First-principles data

- TiTa2VC3 (space group R3m), neutral V-on-Ta antisite (site 2 of 2), 28-atom cell, from the pure elements: DFT (PBEsol) energy of formation 0.50 eV
- WMo2VTe8 (space group P3m1), neutral Te vacancy (site 4 of 8), 36-atom cell, from the pure elements: DFT (LDA) (remark: doubtful: it includes the strain energy of another functional's geometry) energy of formation 2.32 eV